Calculated properties

Ag at the symmetric Σ9 (221)[11̄0] tilt GB in Rh (fcc), replacing Rh, 2.31 solute atoms per nm²
functional: LAK + Landauer transport
remark: the same calculation in r2SCAN missed its lab check on pure metals' clean boundaries; may not be converged
increase in resistance-area product over the clean boundary: 0.057 fΩ m²
specific resistance: 0.453 fΩ m²
average electron reflection coefficient: 50.8 %
Landauer conductance per unit area: 1.120 ×10¹⁵ S/m²

Mg at the coincidence interface of Ru(0001) with Si-terminated 3C-SiC(111), one solute atom per 0.76 nm², matched at 4:3 surface cells, rotated by 30°, SiC strained by 1.4% and 1.4%
functional: PBEsol
remark: the same calculation in r2SCAN missed its lab check; an idealized interface, with no sites tried inside the SiC; includes a transfer of charge that parted faces wouldn't have
effect of solute on work of separation, per solute atom, Rice-Wang (positive = cohesion-enhancing, negative = embrittling), SiC-side fracture surface carrying the solute: -1.20 eV

cubic copper (Fm3̄m), substitutional Al-W pair (both on Cu sites), cell with 108 lattice sites, actual separation 4.42 Å, nominal site separation 4.37 Å, 2 mutual host neighbours
functional: PBEsol on rescaled r²SCAN geometries
remark: the same calculation in r2SCAN missed its lab check on indium's pairs in Cu and Ag
binding energy of the complex (positive if association is favoured): 0.041 eV

isolated TiO₂(110) slab of 12 cation layers cleaved from bulk anatase (I41/amd), 1 HF adsorbed on each surface per 25 Å² cell
functional: HSE06 on r²SCAN+rVV10 geometries
remark: not checked against measurements; sensitive to the arrangement of H; the k-mesh can miss a band edge
χ (bulk CBM, two-surface average): 6.38 eV

Ga adatom on free-standing monolayer 2H-MoTe₂
functional: HSE06
remark: the spin is unsure; may be a broken-symmetry spin state; such sites, shapes and spins missed their lab check
net spin polarization N_↑ − N_↓ in the -1 charge state: 0.0 μB

the aqueous cleavage of the Si-O bond of Si(CH2Cl)(CH3)2-OSiH3 (a cluster model of a silylated oxide or low-k film) by water, 3 further explicit waters, in pure water, an alternative to the lowest path found, associative path
functional: PBE0-D3(BJ)/SMD//B3LYP-D4
remark: this method missed its lab check
Gibbs free energy barrier at 25 °C (largest rise from the reactants or any preceding minimum): 131.9 kJ/mol

B diffusion along the symmetric tilt grain boundary of hcp Ru with boundary plane (101̄1) and tilt axis [12̄10]
functional: RPBE
remark: the same calculation in r2SCAN missed its lab check
ΔE for moving the solute from its most stable bulk Ru site to the segregation site (negative = downhill): -0.47 eV

6-layer stack of WS₂ in AbA CaC AbA CaC AbA BcB stacking, stacking sequence read from the bottom up, capital letters denote anions
functional: r²SCAN+rVV10
remark: not checked against measurements
mean on-site electrostatic potential of layer 2 with respect to that of layer 1 (layers labeled from the bottom): 60.2 mV
areal density of electrons transferred upward from layer 1 to layer 2: -1.77 ×10¹² cm⁻²
mean on-site electrostatic potential of layer 3 with respect to that of layer 2 (layers labeled from the bottom): -53.9 mV
areal density of electrons transferred upward from layer 2 to layer 3: 1.73 ×10¹² cm⁻²
mean on-site electrostatic potential of layer 4 with respect to that of layer 3 (layers labeled from the bottom): 54.5 mV
areal density of electrons transferred upward from layer 3 to layer 4: -1.74 ×10¹² cm⁻²

MgO (Fm-3m), B on Mg's site next to N on O's site, charge -1, spin 1/2, about Cs symmetry, nucleus: O with 5 Mg at 1.97 to 2.08 Å, 2.4 Å from the atom with the most spin, mean of 2 alike
functional: DD-PBE0 on HSE06 geometries
remark: this charge is never the stable one
isotropic ¹⁷O hyperfine constant A_iso: -53.5 MHz
¹⁷O anisotropic hfi parameter (A∥ − a)/2: -5.98 MHz
¹⁷O C_Q: 0.93 MHz
spin-up minus spin-down electron count in the atom's Voronoi cell: 0.044 electrons

gaseous AsMe2(SMe), name: (methanethiolato)dimethylarsine
functional: binary-encounter-Bethe (BEB) theory on G0W0 levels//ωB97X-D3(BJ)
remark: not checked against measurements
total ionisation cross section σ_ion for 70 eV electrons: 18.3 Å²
total ionisation cross section σ_ion for 100 eV electrons: 17.3 Å²
total ionisation cross section σ_ion for 200 eV electrons: 13.0 Å²
total ionisation cross section σ_ion for 500 eV electrons: 7.36 Å²
total ionisation cross section σ_ion for 1000 eV electrons: 4.39 Å²

tetragonal hafnium orthosilicate (I4₁/amd), titanium-aluminum pair (Ti(Hf)–Al(Si)), net charge -1 e
functional: r2SCAN
remark: such values missed their lab check, which had only other elements
initial-state shift in Hf 4f core-electron binding energy (ΔCEBE) from its perfect-crystal value, for a single atom 2.7 Å from the defect center: -0.44 eV
initial-state shift in Hf 4f core-electron binding energy (ΔCEBE) from its perfect-crystal value, for a single atom 4.1 Å from the defect center: -0.49 eV
initial-state Hf 4f BE shift vs. the perfect crystal (avg. of 2 atoms, 4.3 Å from defect center): -0.47 eV

Ni(CO)₄ adsorbed on Si-terminated NiSi₂(111) precovered with 15.6 Ni per nm², 1.15 nm² of surface per periodic cell
functional: rev-vdW-DF2
remark: an adsorbed state may be short-lived; it may split as it lands
Bader net charge Q_ads: -0.47 e
Δφ on adsorption: -0.05 eV
highest harmonic vibrational frequency of the adsorbate: 2061 1/cm

otherwise clean Si0.25Ge0.75(001)-2×1, band of the Si-Cl stretch of Cl bonded to Si (one mode per cell) at the reacting site before the step Cl* + H* → HCl(g) (at neighbouring atoms of two dimers in one row (Si-Cl and Si-H)), cell covering 2.5 square nanometres
functional: PBEsol
average bond length for the stretching mode: 2.100 Å

α-cristobalite SiO2(101) with 4.9 single silanols per nm², N atom (in C7H12NOZr; bonded to 2 C and Zr) of the adsorbed product of the step O-Zr(C5H5)(NMe2)2* + H2O → O-Zr(C5H5)(NMe2)(OH)* + HNMe2 (earlier: ZrCp(NMe2)3 binds at O-H and loses NMe2 as HNMe2), coverage 0.61 per nm²
functional: PBEsol ΔSCF on r²SCAN+rVV10 geometries
remark: not checked against measurements; the product may have lower forms
nitrogen 1s core-level binding-energy shift relative to gas-phase CpZr(NMe2)3 N bonded to 2 C and Zr, averaged over 3 atoms: 0.63 eV

cubic CdMg₃Te₄ (P4̄3m), substitutional silicon on the magnesium site, ordered alloy
functional: r²SCAN+rVV10 with HSE06 band edges
remark: a charge may not be stable; a further charge may be stable
lowest stable charge state q: -1 e

diamond cubic elemental silicon (Fd3̄m), oxygen-sulfur pair (Oᵢ–S(Si)), most stable geometry for each charge state
functional: DD-r²SCAN
relaxation volume in charge state 0: 4.3 Å^3
minimum dE_f/dε over defect orientations for biaxial tensile strain in the (001) plane, charge state 0: -118 meV/%
maximum dE_f/dε over defect orientations for biaxial tensile strain in the (001) plane, charge state 0: 135 meV/%
dE_f/dε for uniaxial stress ∥ [110] (ε > 0 in tension, q = 0, min. over orientations): -86 meV/%
dE_f/dε for uniaxial stress ∥ [110] (ε > 0 in tension, q = 0, max. over orientations): 108 meV/%

PH₂ adsorbate on Al/Cu-terminated η2-CuAl(001) slab (axes b < c < a)
functional: rev-vdW-DF2
remark: this method missed its lab check
ΔE_f [PH₃(g)/H₂(g) reference]: -1.26 eV

second transition state for Si–O bond cleavage in Si(OH)₃-OSiH₃ (SiO₂ cluster model) by H₃PO₄ in aqueous solution, 4 further explicit waters, etchant at 1 mol/L, associative path; at this point: Si-O breaks and H transfer
functional: ωB97M-V/SMD//B3LYP-D4
Wiberg bond order between the central Si and the leaving O: 0.39
central Si atomic charge (IAO): 1.88 e
partial charge on the leaving oxygen from intrinsic atomic orbital analysis: -0.90 e

gaseous ScCp2H, name: bis(cyclopentadienyl)hydridoscandium
functional: ωB97M-V//ωB97X-D3(BJ)
remark: not checked against measurements
vertical ionization potential: 8.59 eV
adiabatic ionization energy (rearranged cation): 7.00 eV
adiabatic electron affinity E_ea: 0.30 eV
vertical detachment energy of the anion: 0.34 eV

cubic zirconium mononitride (Fm3̄m), B at a vacancy trap on the Zr sublattice, B at a site neighboring 3 N
functional: r2SCAN
Bader charge on B: 2.08 e
V_Bader(B): 2.7 Å^3

cubic indium sesquioxide, substitutional nitrogen on the oxygen site, total spin moment of 2 μB in the +3 charge state and 1 μB in the +2 charge state
functional: r2SCAN
remark: this method missed its lab check
(2+/3+) level relative to the valence band maximum: 0.48 eV
(2+/3+) level's depth below the conduction band minimum: 1.19 eV

bare m-ZrO₂(1̄11) surface, ordered monolayer of the carboxylic acid C12H25NO2 (R-COOH → RCOO* + H*, R = 11-aminoundecyl, H* on a surface anion), coverage 2.25 molecules nm⁻², 1 per surface cell
functional: BEEF-vdW on rev-vdW-DF2 geometries
remark: this kind of calculation missed its lab check; such changes were mostly too negative
change in work function after coating, taken as the vacuum-level step with band bending neglected: -0.61 eV

Ni3Si (Pm-3m), Y on Ni's site
functional: RPBE on r²SCAN geometries
remark: not checked against measurements
Y impurity formation energy, referenced to bulk Y and bulk Ni: 1.96 eV

4H-SiC(0001) surface with each topmost Si atom terminated by one H atom, etch step (*C)3Si• + C2F6(g) → (*C)3SiF + CF3(CF2)(g) (the dangling bond taking F from C2F6), computational cell spanning 0.98 nm² in the surface plane
functional: HSE06-D3(BJ)//r²SCAN+rVV10
remark: on the hexagonally stacked one of this polytype's two terraces
lowest unoccupied eigenvalue of the reacted slab, referenced to the vacuum level, with no gas-phase products present: -3.29 eV

bare Mo(110), ordered monolayer of the carboxylic acid C7H5F9O2 (R-COOH → RCOO* + ½ H2, R = 1H,1H,2H,2H-perfluorohexyl), 2.86 molecules per nm², 1 per cell
functional: r²SCAN+rVV10 on rev-vdW-DF2 geometries
remark: this kind of calculation missed its lab check; such changes were mostly too negative; a carboxylate has bent over, and binds through its carbon too
work function change upon coating: 0.59 eV

diffusion of the pair of substitutional Cl and a vacancy on Rh sites along the Σ3 (111)[11̄0] symmetric tilt grain boundary in CsCl-type RhAl
functional: r2SCAN
remark: not checked against measurements
defect segregation energy with respect to bulk RhAl (negative = bound): -1.49 eV

baddeleyite-type hafnium dioxide, sulfur-calcium pair (S(O)–Ca(Hf)), most stable geometry for each charge state
functional: HSE06
remark: not checked against measurements
hydrostatic strain-induced shift in formation energy for charge state q = 0 at ΔV/V = -1.5%: 326 meV
hydrostatic strain-induced shift in formation energy for charge state q = 0 at ΔV/V = +1.5%: -302 meV
E_form(ε_biax = -2%) − E_form(ε_biax = 0), (001) plane, q = 0: 647 meV
E_form(ε_biax = +2%) − E_form(ε_biax = 0), (001) plane, q = 0: -677 meV
strain-induced shift in formation energy for charge state q = 0, uniaxial stress along [100], ε = -1%: 214 meV
strain-induced shift in formation energy for charge state q = 0, uniaxial stress along [100], ε = +1%: -209 meV

tetragonal ruthenium oxide (P4₂/mnm), Heᵢ diffusion, along the [001] axis of maximum diffusivity
functional: r²SCAN+rVV10 + harmonic transition-state theory on rescaled r²SCAN geometries and vibrations
remark: not checked against measurements; run without spin, though r2SCAN would give the crystal moments; rough, as the barrier is comparable to kT
log10 diffusivity (m²/s, T = 100 °C): -8.1
log10 diffusivity (m²/s, T = 400 °C): -7.5
log10 diffusivity (m²/s, T = 800 °C): -7.3
activation energy for diffusion from the Arrhenius slope at 400 °C: 0.09 eV
log₁₀ of the diffusivity prefactor in m²/s at 400 °C: -6.8

amorphous In-Zn-O with In:Zn = 1:1, O atom (bonded to 4 In; 3.78 Å from the defect) at interstitial H (charge -1; as a hydroxyl; nearest metals In at 2.5 Å, In at 2.7 Å, In at 2.8 Å, In at 2.8 Å and In at 3.1 Å)
functional: HSE06 on r²SCAN geometries
remark: such values missed their lab check; a learned potential made the glass; it may ionize in a larger cell; metals trap two of the electrons, and in HSE06 such forms are almost never as stable as charge +1
¹⁷O quadrupole coupling C_Q (eQV_zz/h): -3.23 MHz

zinc-blende gallium(III) arsenide, platinum in an interstitial position, neutral charge state, defect density 1×10²⁰ cm⁻³
functional: r²SCAN + T-matrix and Boltzmann transport
remark: this method missed its lab check; rough, as an atom is too loosely held to be harmonic
mean inverse phonon lifetime at 0.5 THz from defect-induced force-constant changes alone: 0.57 ns⁻¹
mean inverse phonon lifetime at 1 THz from defect-induced force-constant changes alone: 260 ns⁻¹
mean inverse phonon lifetime at 1.5 THz from defect-induced force-constant changes alone: 55 ns⁻¹
mean inverse phonon lifetime at 2 THz from defect-induced force-constant changes alone: 70 ns⁻¹
mean inverse phonon lifetime at 3 THz from defect-induced force-constant changes alone: 92 ns⁻¹
mean inverse phonon lifetime at 4 THz from defect-induced force-constant changes alone: 41 ns⁻¹

interstitial P in the subsurface of Si-terminated NbSi₂(101̄2), 1.0 P nm⁻², minimum-energy site for 2.15 Å ≤ depth ≤ 4.3 Å
functional: RPBE on rescaled rev-vdW-DF2 geometries
remark: the same calculation in rev-vdW-DF2 missed its lab check on pure metals; metastable, as a structure with a displaced host atom lies over 1 eV lower
absorption energy of P relative to PH₃(g) − 3/2 H₂(g) (negative = exothermic): 2.74 eV
relative energy vs. surface P: 3.84 eV

clean NiAl(110), C atom (bonded to 3 H and C; 4.0 Å above the adsorbate-free surface's top heavy atom) of intact adsorbed iPrOH, θ = 1.08 nm⁻²
functional: RPBE ΔSCF on r²SCAN+rVV10 geometries
remark: not checked against measurements; the hole is probably overscreened in this small cell; a charge-transfer final state, so the main line may lie higher
core-level C 1s binding-energy shift (relative to C bonded to 3 H and C in gaseous iPrOH, a mean over 2 such atoms, after adding the adsorbate-free surface's work function): -0.01 eV